trigonal In5GaN6 (indium gallium nitride) in P31m, (10-10) facet, 15.6 Å thick film by optB88-vdW (remark: doubtful: it includes the strain energy of another functional's geometry) => surface formation energy 1.58 J m-2
HfTa2C3 in P-3m1, (10-10) surface, 5.5 Å film by WC (remark: doubtful: it includes the strain energy of another functional's geometry) => surface formation energy 4.19 J m-2
δ-TiN, (110) facet, 6.0 Å thick film by rev-vdW-DF2 (remark: doubtful: it includes the strain energy of another functional's geometry) => surface formation energy 3.12 J m-2
tetragonal LiTiO2 (lithium titanium oxide) in P4/mmm, (110) facet, 10.5 Å thick film by MACE-MPA-0 (machine-learned potential) => surface formation energy 0.47 J m-2
hexagonal LiBC in P63/mmc, (11-20) facet, 6.9 Å thick film by LDA (remark: doubtful: it includes the strain energy of another functional's geometry) => surface formation energy 3.14 J m-2
galena (PbS) in Fm-3m, (001) surface, 14.8 Å film by PET-MAD-S 1.6 (machine-learned potential) => surface formation energy 0.26 J m-2
hcp Ag in P63/mmc, (0001) surface, 19.1 Å film by SCC-DFTB (tight binding) => surface formation energy 1.08 J m-2; vs expt.: Ag (Fm-3m): mean surface energy 1.1 J/m²
B27 FeB, (001) facet, 5.9 Å thick film by SevenNet-l3i5 (machine-learned potential) => surface formation energy 2.66 J m-2
tetragonal LaPd2Sb2 (lanthanum palladium antimonide) in P4/nmm, (100) facet, 9.3 Å thick film by PBEsol => surface formation energy 0.88 J m-2
Ta2NbC3 in P-3m1, (10-10) surface, 5.4 Å film by SevenNet-0 (machine-learned potential) => surface formation energy 3.17 J m-2
Gd2O2Se in P-3m1, (10-11) surface, 6.0 Å film by SevenNet-0 (machine-learned potential) => surface formation energy 1.16 J m-2
orthorhombic VWSi4 (vanadium tungsten silicide) in Cmmm, (010) facet, 7.8 Å thick film by optB88-vdW (remark: doubtful: it includes the strain energy of another functional's geometry) => surface formation energy 2.22 J m-2